non-crystalline MgAl2O4, one H2 molecule, at one cell's bottleneck, in a ring of 4 Al, 1 Mg and 5 O atoms, centred 1.55 Å from the nearest atom of the undisturbed glass, closest contact H to O 1.89 Å by transition-state theory on r2SCAN+rVV10 (remark: not checked against measurements; a learned potential made the glass; uncertain by an order of magnitude or more; a real film may be far more permeable) => base-10 logarithm of the gas permeability of that cell in mol/(m·s·Pa) at 25 °C in the dilute limit -46.7, base-10 logarithm of the gas permeability of that cell in mol/(m·s·Pa) at 200 °C in the dilute limit -34.5, base-10 logarithm of the gas permeability of that cell in mol/(m·s·Pa) at 400 °C in the dilute limit -28.2
amorphous Si2N2O, one H2O molecule, at one cell's bottleneck, in a ring of 6 Si, 4 N and 2 O atoms, centred 1.89 Å from the nearest atom of the undisturbed glass, closest contact H to O 1.29 Å by transition-state theory on r2SCAN+rVV10 (remark: not checked against measurements; a learned potential made the glass; for the intact gas, which may also react with the glass; uncertain by an order of magnitude or more; a real film may be far more permeable) => base-10 logarithm of the gas permeability of that cell in mol/(m·s·Pa) at 200 °C in the dilute limit -46.7, base-10 logarithm of the gas permeability of that cell in mol/(m·s·Pa) at 400 °C in the dilute limit -37.8, base-10 logarithm of the gas permeability of that cell in mol/(m·s·Pa) at 900 °C in the dilute limit -28.7
non-crystalline GeSe2, one Ne atom by transition-state theory on r2SCAN on r2SCAN+rVV10 geometries (remark: not checked against measurements; a learned potential made the glass; uncertain by an order of magnitude or more; a real film may be far more permeable; in some cells the top is approximate, as no saddle converged) => log₁₀[P/(mol m⁻¹ s⁻¹ Pa⁻¹)] for the dilute gas at 25 °C, 5-cell median -20.7, log₁₀[P/(mol m⁻¹ s⁻¹ Pa⁻¹)] for the dilute gas at 200 °C, 5-cell median -18.1, log₁₀[P/(mol m⁻¹ s⁻¹ Pa⁻¹)] for the dilute gas at 400 °C, 5-cell median -16.8
non-crystalline Ga2O3, one Kr atom by transition-state theory on PBE0-D3(BJ) on r2SCAN+rVV10 geometries (remark: not checked against measurements; a learned potential made the glass; uncertain by an order of magnitude or more; a real film may be far more permeable; in some cells a lower path may be missing, or the barrier is only a lower bound for its path) => log₁₀[P/(mol m⁻¹ s⁻¹ Pa⁻¹)] for the dilute gas at 25 °C, 5-cell median -95.6, log₁₀[P/(mol m⁻¹ s⁻¹ Pa⁻¹)] for the dilute gas at 200 °C, 5-cell median -65.6, log₁₀[P/(mol m⁻¹ s⁻¹ Pa⁻¹)] for the dilute gas at 400 °C, 5-cell median -50.4
non-crystalline TiSi2O6, one HCl molecule by transition-state theory on r2SCAN+rVV10 (remark: not checked against measurements; a learned potential made the glass; for the intact gas, which may also react with the glass; uncertain by an order of magnitude or more; a real film may be far more permeable; in some cells counted from a lower form of the glass) => log₁₀[P/(mol m⁻¹ s⁻¹ Pa⁻¹)] for the dilute gas at 200 °C, 5-cell median -30.7, log₁₀[P/(mol m⁻¹ s⁻¹ Pa⁻¹)] for the dilute gas at 400 °C, 5-cell median -26.1, log₁₀[P/(mol m⁻¹ s⁻¹ Pa⁻¹)] for the dilute gas at 900 °C, 5-cell median -21.4
amorphous SiOₓ with x = 1.75 (modelled as Si40O70), one H2O molecule, at one cell's bottleneck, in a ring of 10 Si and 9 O atoms, centred 2.03 Å from the nearest atom of the undisturbed glass, closest contact H to O 1.68 Å by transition-state theory on r2SCAN+rVV10 (remark: not checked against measurements; the glass is a bond-switching model; may hold only below about 10^3 Pa; uncertain by an order of magnitude or more; a real film may be far more permeable) => base-10 logarithm of the gas permeability of that cell in mol/(m·s·Pa) at 25 °C in the dilute limit -21.4
non-crystalline Ta3N5, one H2 molecule by transition-state theory on rev-vdW-DF2 on r2SCAN+rVV10 geometries (remark: not checked against measurements; a learned potential made the glass; for the intact gas, which may also react with the glass; may be too low, as a cell with no path isn't counted; uncertain by an order of magnitude or more; a real film may be far more permeable) => log₁₀[P/(mol m⁻¹ s⁻¹ Pa⁻¹)] for the dilute gas at 25 °C, 2-cell median -46.2, log₁₀[P/(mol m⁻¹ s⁻¹ Pa⁻¹)] for the dilute gas at 200 °C, 2-cell median -34.2, log₁₀[P/(mol m⁻¹ s⁻¹ Pa⁻¹)] for the dilute gas at 400 °C, 2-cell median -28.1
non-crystalline Y2Si2O7, one H2O molecule by transition-state theory on PBE0-D3(BJ) on r2SCAN+rVV10 geometries (remark: not checked against measurements; a learned potential made the glass; may hold only below about 10^-6 Pa; for the intact gas, which may also react with the glass; uncertain by an order of magnitude or more; a real film may be far more permeable; in some cells the gas reacts beyond the saddle, or a lower path may be missing, or what the saddle joins is unconfirmed, or the barrier is only a lower bound for its path, or one of the path's saddles is unconfirmed, so the barrier may be too low, or the top is approximate, as no saddle converged) => log₁₀[P/(mol m⁻¹ s⁻¹ Pa⁻¹)] for the dilute gas at 25 °C, 5-cell median -36.9